Calculated properties

HSE12 run on (10-10) Cs1 K1 Na2 Te2 surface [P-3m1], slab thickness = 18.5 Å finished: calculated Eg (direct) = 2.226 eV
HSE06 run on Cs2RbCrF6 [Fm-3m] finished: maximum spin magnetic moment on a single atom = 2.588 μ_B
HSE06@PBE run on (001) Ge1 O4 Si1 surface [P-42_1m], slab thickness = 5.6 Å finished: E_vac − E_VBM = 9.40 eV
r²SCAN run on Al3 As1 In1 P3 [C2], neutral point defect Va_Al (next to 1 As and 3 P), 48-atom host supercell, chemical potentials taken from the elemental phases finished: formation enthalpy = 3.86 eV
rev-vdW-DF2 run on CsPdO6I [P312], neutral Kr interstitial, 27-atom cell, from the pure elements (remark: doubtful: it includes the strain energy of another functional's geometry) finished: formation enthalpy = 0.86 eV
r²SCAN run on RuIr2NiAl4 [P4mm], neutral Ru-on-Ir antisite (14-fold site), 32-atom cell finished: N(E) within ~0.4 eV of EF = 0.243 states/eV per atom
N12 run on (100) Ga1 Nb1 O6 Sr2 surface [I4/m], slab thickness = 5.5 Å (remark: doubtful: it includes the strain energy of another functional's geometry) finished: E_surf = 0.83 J m⁻²
r2SCAN+rVV10 run on Ag1 Cr2 Cu1 S6 Sb1 [C2] finished: formation energy = -0.61 eV per atom